First-principles data

[transition-state theory on RPBE] isolated Zn adatom at the A-type step (square microfacet) of Co(0001) (remark: the same calculation in r2SCAN+rVV10 missed its lab check on barriers; only a scale, as the barrier is under 3 kT): per-path rate constant for adatom hopping on the terrace at 25 °C = 2.5e+11 s⁻¹, per-path rate constant for adatom hopping on the terrace at 100 °C = 3.4e+11 s⁻¹, per-path rate constant for adatom hopping on the terrace at 250 °C = 4.8e+11 s⁻¹, per-path rate constant for adatom hopping on the terrace at 400 °C = 5.8e+11 s⁻¹
[LAK on r²SCAN geometries] amorphous In-Zn-O with In:Zn = 1:2, O atom (bonded to 1 In and 3 Zn at 1.89 to 2.28 Å), melt-quench model no. 4, without defects (remark: such values missed their lab check; a learned potential made the glass): nuclear quadrupole coupling constant C_Q of ¹⁷O = 2.26 MHz
[a collision-limit estimate on CCSD(T)//PBE0-D3(BJ)] gas-phase reaction Rh(Me-amd)(CO)2 → Rh(Me-amd)(CO) + CO, Me-amd: N,N'-dimethylacetamidinato (remark: not checked against measurements): upper-bound log10 k(p→∞) at 300 °C, with k in s⁻¹ = -1.1, upper-bound log10 k(p→∞) at 400 °C, with k in s⁻¹ = 1.8
[r²SCAN on HSE06 geometries] h-boron nitride, Mg-B pair (Mg_{B}–B_{N}), at the measured lattice, charge +2, spin 1/2, about Cs symmetry, nucleus: B with 3 N at 1.43 to 1.54 Å, 2.45 Å from the atom with the most spin: ¹¹B nuclear quadrupole coupling eQV_zz/h = 3.61 MHz, Voronoi spin population of the atom = 0.033 electrons
[harmonic transition-state theory on RPBE//rev-vdW-DF2] elementary step SiH3CH3(ads) → SiH2CH3(ads) + H(ads) on CH3-precovered (7.6 nm⁻²) δ-Ni2Si(100) with Ni termination, indexed in the b < a < c setting, 1.05 nm² of surface per periodic cell (remark: the layer rearranges into a higher form than its reference, and a lower one may exist; the search may have missed a lower arrangement of the layer; getting through the layer probably has a higher barrier; the reactant is unbound in this method, so this means little): decadic logarithm of the forward rate coefficient in s⁻¹ at 200 °C = -6.3, decadic logarithm of the forward rate coefficient in s⁻¹ at 300 °C = -3.5, decadic logarithm of the forward rate coefficient in s⁻¹ at 400 °C = -1.5
[r²SCAN+rVV10//rev-vdW-DF2] reaction Rh(acac)(cod)* + O* → Rh(CH3C(O)CHC(CH2)O)(cod)* + OH* on Rh(111) precovered with 5.1 O per nm², 1.57 nm² cell, acac: acetylacetonate, cod: 1,5-cyclooctadiene (remark: the same calculation in rev-vdW-DF2 missed its lab check on clean surfaces' barriers; the slab's lower magnetic state isn't used; the clean surface's cell may differ in width): transition-state destabilization relative to the clean surface, both energies referenced to the gas (positive = less stable) = 0.90 eV
[r²SCAN ΔSCF on r²SCAN+rVV10 geometries] clean GaAs(110) surface, As atom (bonded to 3 H, and to Ga of the surface) of intact adsorbed AsH3, θ = 0.74 nm⁻² (remark: its lab check passed, but had no case like this; its calibration, in a metal, may not carry over): As 3d5/2 core ionization energy (relative to the vacuum level of the surface with no adsorbate, calibrated using one experimental peak) = 48.15 eV
[r²SCAN with semicore states] amorphous In-Ga-O with In:Ga = 1:2, O atom (bonded to 2 In and 1 Ga at 1.84 to 2.16 Å), melt-quench model no. 7, without defects (remark: such values missed their lab check; a learned potential made the glass): nuclear quadrupole coupling constant C_Q of ¹⁷O = 5.75 MHz
[r²SCAN+rVV10] rocksalt Al0.75Sc0.25N co-doped with 4.17% Si on the cation sublattice and 4.17% C on the anion sublattice, relaxed lattice parameters and positions (zero stress), one Al34Sc12Si2C2N46 SQS, no configurational averaging (remark: not checked against measurements): unit-cell parameter a = 4.175 Å
[DFT (PBEsol)] tetragonal (P42/nmc) Hf0.5Zr0.5O2, clamped to the polar phase's (011) plane at -3% biaxial strain, in its own lowest orientation, one quasi-random Hf16Zr16O64 cell (remark: the same calculation in r2SCAN+rVV10 missed its lab check; the tetragonal cell is distorted, and is tetragonal only on average): energy relative to the polar orthorhombic Pca2_1 film = -51.8 meV per formula unit
[rev-vdW-DF2] SiHI2 adsorbed on Si-terminated tetragonal MoSi2(112) precovered with 3.6 (Cp) per nm², 1.65 nm² of surface per periodic cell (remark: this method missed its lab check on clean surfaces; the layer rearranges into a higher form than its reference, and a lower one may exist; the search may have missed a lower arrangement of the layer): E_f [HI(g)/SiH4(g)/H2(g) reference] = -1.37 eV
[DFT (PBEsol)] Ru2Si (Pnma), interstitial N next to a vacancy of Ru, vacancy on the 4c Ru site whose nearest neighbor is Si at 2.44 Å, in a hole beside the vacant site (remark: not checked against measurements): defect formation energy relative to the lowest-energy N site at the Ru-rich limit where a native defect becomes spontaneous = 1.22 eV, defect formation energy relative to the lowest-energy N site at the Si-rich limit where a native defect becomes spontaneous = 0.54 eV, ΔEf relative to the most stable N site (midpoint chemical potentials) = 0.88 eV
[r²SCAN+rVV10 on rescaled rev-vdW-DF2 geometries] substitutional H at a lattice site 1.7 Å below the ferromagnetic Ni(100) surface, H in a side position in the vacancy, including vacancy formation (remark: the same calculation in rev-vdW-DF2 missed its lab check on pure metals): substitution energy of H for Ni, H from gaseous ½ H2, Ni returned to ferromagnetic solid Ni = 0.67 eV, segregation energy relative to the equivalent site 5.2 Å below the surface (negative if this site is favored) = -0.73 eV
[HISS + one-dimensional multiphonon theory with HSE06 coupling] anatase titanium dioxide (I41/amd), Cu substituting for Ti, spin magnetic moments of 2 and 1 μB in charge states -1 and -2, respectively (remark: a lower electronic state was found; from an extrapolated curve; other routes probably dominate; such values missed their lab check badly, and real capture can be far faster): direct MPE electron capture cross section at room temperature (initial charge -1) = 4.4e-21 cm²
[r²SCAN+rVV10] slab model of the orthorhombic Pca21 Hf0.5Zr0.5O2 (101) surface (free-standing, 8 cation layers), [001] polar axis, Hf and Zr on alternating atomic planes, HF adsorbed on both surfaces at 3 per 37 Å² each (remark: not checked against measurements): polymorph energy of the bulk from which the slab was cut, measured from the monoclinic (P21/c) bulk = 38.7 meV per cation
[HSE06-D3(BJ)//r²SCAN+rVV10] fivefold site on the (100) surface of ScF3, ligand transfer F* + SiCl4 → Cl* + SiFCl3, which hands Cl to a top Sc atom (originally bonded to 5 F), simulation cell with a 1.62 nm² cross-section parallel to the surface (remark: r2SCAN+rVV10 missed its lab check on barriers; a more strongly bound state lies off this path): Ea,overall (largest rise from any state to a later one, incl. desorption) = 0.39 eV
[HSE06 on r²SCAN geometries] amorphous oxide with a metal composition of In:Ga:Zn = 1:3:6, O atom (bonded to 1 Ga and 3 Zn; 3.06 Å from the defect) at interstitial H (charge +1; as a hydroxyl; nearest metals Zn at 2.2 Å, Zn at 2.4 Å, Ga at 2.4 Å, In at 2.7 Å and Zn at 2.8 Å) (remark: such values missed their lab check; a learned potential made the glass): nuclear quadrupole coupling constant C_Q of ¹⁷O = 3.90 MHz
[optB88-vdW//rev-vdW-DF2] the reaction CH3CH(CH3)C(CH3)CH3* → CH3C(CH3)C(CH3)CH3* + H* on Al/Ru-terminated RuAl(110) (remark: not checked against measurements): reaction energy E_rxn, non-interacting separate adsorbates = -0.61 eV
[hybrid DFT (HSE06)] a-HfO2/a-In3GaZn2O8 stack, O atom (bonded to 1 H at 0.98 Å, 1 Ga at 2.11 Å, 1 In at 2.24 Å and 1 Hf at 2.33 Å; bonded to the added H; 1.9 Å into the amorphous In3GaZn2O8 from the interface) at N on O's site with added H (charge +5; spin moment 1 μB; 1.8 Å into the amorphous In3GaZn2O8 from the interface) in a stack (remark: one small model of the interface; includes a wider rearrangement of the stack; atoms move off their sites): q_IAO(O) in the ground state = -0.74 e
[HSE06 (partly with r²SCAN force constants) + T-matrix] cubic BAs (F-43m), Sb on B's site, charge +1, 1 unpaired electron (remark: not checked against measurements; leaves out scattering by the defect's spin or reorientation; from a small supercell, whose images affect the defect strongly): first (lowest) phonon-scattering resonance frequency, from phase shifts, whether sharp or broad = 1.9 THz
[r²SCAN+rVV10] Sc-W co-doped m-HfO2 (P21/c), 12.5 cat% Sc and 6.25 cat% W, relaxed lattice parameters and positions (zero stress), one Hf26Sc4W2O64 SQS, no configurational averaging: CN_eff(Sc) = 6.6, mean bond distance of Sc to its bonded neighbours = 2.145 Å, CN_eff(Hf) = 6.7, mean bond distance of Hf to its bonded neighbours = 2.121 Å, CN_eff(W) = 6.2, mean bond distance of W to its bonded neighbours = 1.967 Å
[r²SCAN+rVV10//rev-vdW-DF2] atomic Cl adsorbed on Co/Si-terminated CoSi(100) precovered with 15.4 H per nm², 1.17 nm² cell (remark: the same calculation in rev-vdW-DF2 missed its lab check on clean surfaces; the slab's lower magnetic state isn't used): adsorption energy ΔE_ads (exothermic negative) = -2.99 eV, shift in adsorption energy vs. the clean surface (positive if weaker) = 0.55 eV
[PBE0-D3(BJ)//ωB97X-D3(BJ)] gas-phase dissociative ionization e⁻ + MnCp(CO)2(PH3) → MnCp(CO)2⁺ + PH3 + 2 e⁻ (remark: not checked against measurements; the double hybrid and the other functionals disagree; a ground state's spin is unsure): thermochemical threshold Eth(0 K) = 8.19 eV
[r²SCAN+rVV10//rev-vdW-DF2] dissociation of adsorbed CoH(PF3)4 into adsorbed Co(PF3)4 and H on the Cl-covered, Si-terminated CoSi2(111) surface (5.4 Cl nm⁻²), 1.49 nm² of surface per periodic cell (remark: the same calculation in rev-vdW-DF2 missed its lab check on clean surfaces' barriers; only an estimate, as no saddle converged): reaction barrier measured from the adsorbed reactant = 1.10 eV, transition-state energy referenced to the vapour-phase reactant = 0.25 eV, transition-state destabilization relative to the clean surface, both energies referenced to the gas (positive = less stable) = -0.11 eV